Simulation summary

According to rev-vdW-DF2, the reaction WCl6* + AlH3* → WCl5* + AlH3Cl* on W(110) (remark: this method puts whole depositions too far uphill) has an energy change of the surface reaction, each species adsorbed on its own of -3.93 eV. At the HSE06 hybrid DFT level, an O dangling bond (backed by one Si) with added F near the interface of SiO2 on Si(001) (model 3) (in the amorphous SiO2, 5.4 Å away from interface 1) (remark: one site in one model; the passivant doesn't stay bonded at the defect; the defect moves or rebonds away from this site) shows a total spin magnetic moment (q = -1) of 1 Bohr magnetons, a F–Si bond length, the shortest bond of the F atom, in charge state -1 of 1.671 Å, a q_IAO(F), charge state -1 of -0.60 e and a largest Hirshfeld-projected spin on any one atom, an O atom, charge state -1 of 0.82 Bohr magnetons. According to HSE06 hybrid DFT, OH on Sb's site in free-standing monolayer antimonene (buckled honeycomb) has a most stable charge state for EF at midgap of 0.00 e, a maximum stable charge state of 0.00 e and a most negative stable charge state of -1 e. At the r2SCAN+rVV10//rev-vdW-DF2 level, *PtO(CH2CHCH2) → *Pt(CH2CHCH2) + *O over Pt(111) (remark: this method puts whole depositions too far uphill) shows an energy change of the surface reaction, each species adsorbed on its own of -0.60 eV. According to r2SCAN meta-GGA, an excess Sn atom in non-crystalline W50Si20N30 (relaxed from the largest voids, site-averaged) (remark: this method missed its lab check; a learned potential made the glass; other atoms move most in some hops; single hops understate the barrier to diffusion) has a migration barrier of the lowest-energy single hop, relative to its starting site of 2.12 eV and a solution energy at the saddle point of the lowest-barrier hop, relative to bulk Sn of 3.94 eV. According to optB88-vdW//rev-vdW-DF2, the reaction Hf(CH3)(Cp)* → Hf(CH3)* + (Cp)* on Hf/N-terminated HfN(100) (remark: the same calculation in rev-vdW-DF2 missed its lab check; DFT didn't follow the whole path) has an energy barrier for the surface reaction from the adsorbed initial state of 1.47 eV. At the r2SCAN meta-GGA level, polar orthorhombic (Pca21) ZrO2 with Y on 6.25% of the cation sites and W on 3.12% of the cation sites (stress-free, one quasi-random Zr29Y2WO64 cell, uniform polarization reversal through the tetragonal structure) (remark: not checked against measurements) shows a transition-state energy for polarization switching, relative to the initial polar state of 29.3 meV per formula unit, a ΔE(reversed − initial), same dopant site occupancy of -5.7 meV per formula unit and a spontaneous polarization Ps (half the switched charge along c) of 50.0 μC cm⁻². At the PBEsol ΔSCF on r2SCAN+rVV10 geometries level, a surface As atom (bonded to Ga, and to N of the adsorbate; 0.1 Å above the adsorbate-free surface's top heavy atom) beside reacted NF3 (split into FN (on As and Ga) and 2 × F (on Ga)) on clean (110) surface of GaAs (adsorbed at an areal density of 0.74/nm²) (remark: its lab check passed, but had no case like this; its calibration, in a metal, may not carry over; other products may be lower; less sure, as electrons probably drifted into a level that the hole pulls down) shows a BE(As 3d5/2) relative to E_vac of the surface prior to adsorption (single-line experimental calibration) of 46.44 eV. According to HISS + one-dimensional multiphonon theory with HSE06 coupling, Sc(Al) in corundum (aluminium oxide) (spin-polarized, total moment 1 μB at charge state +1 and 0 μB at charge state 0) (remark: from an extrapolated curve; such values missed their lab check badly, and real capture can be far faster) has a direct multiphonon hole capture cross-section at 300 K, charge state 0 of 1.7e-17 cm². At the HSE06 on r2SCAN geometries level, an O atom (neighbours In at 2.14 Å (which has 5 O), In at 2.21 Å (6 O), In at 2.37 Å (6 O), In at 2.46 Å (5 O), In at 2.65 Å (4 O); 2.51 Å from the defect) at an O vacancy holding one H (charge 0; as H on metal; the missing O was bonded to 4 In; nearest metals In at 2.4 Å, In at 2.5 Å, In at 2.5 Å, In at 2.5 Å and In at 2.6 Å) in amorphous In2O3 (a-In2O3) (remark: a learned potential made the glass; it may ionize in a larger cell; this form is never the stable one in HSE06) shows a s-orbital spin population in the atom's PAW sphere of 0.007 electrons and a p-orbital spin population in the atom's PAW sphere of 0.088 electrons. According to ωB97M-V/SMD//B3LYP-D4, Si(OH)3-H Si-H oxidation by H2O2 with NH3, aqueous (3 additional explicit water molecules, 1 M preassociated etchant, stepwise oxidation) (remark: this method missed its lab check; probably too high, as this functional overestimates saddles with a long O-O bond) has a gas-phase electronic contribution to ΔG‡ at 25 °C of 23.9 kJ mol⁻¹, a solvation part of ΔG_act (continuum model, T = 25 °C) of -4.7 kJ mol⁻¹, a ZPE contribution to ΔG‡ at 25 °C of 10.4 kJ mol⁻¹, a thermal enthalpy part of the Gibbs energy barrier at 25 °C of -3.1 kJ mol⁻¹ and a contribution of the entropy of activation to ΔG‡ at 25 °C (−TΔS‡) of 59.4 kJ mol⁻¹. According to ωB97X-D3(BJ), the reactant complex for gas-phase oxidative addition of SiHCl3 to RhCl(CO)2 to give RhH(SiCl3)Cl(CO)2 (spin-zero state) has a S − S(separated reactants) at 298 K and 1 bar of -165.4 J/(mol K), a Rh–Cl bond length (additional bond between the reactants) of 2.46 Å, a Mayer bond order (MBO) of the additional Rh–Cl bond linking the reactants of 0.36 and a total Hirshfeld charge of the reactant 1 fragment of -0.14 e.